Simulation summary

[r2SCAN] InPtTm (P-62m, #189): bulk resistivity times mean free path along the axis where the product is largest = 23.5 ×10⁻¹⁶ Ω m²
[r2SCAN] TaPd2Pt (I4/mmm): bulk resistivity times mean free path along the axis where the product is largest = 17.1 ×10⁻¹⁶ Ω m²
[r2SCAN] SnCdYb (P-62m, #189): bulk resistivity times mean free path along the axis where the product is largest = 170 ×10⁻¹⁶ Ω m²
[r2SCAN] Au2Pd8Rh (C2/m, #12): bulk resistivity times mean free path along the axis where the product is largest = 12.1 ×10⁻¹⁶ Ω m², spin polarisation of the current = 46 %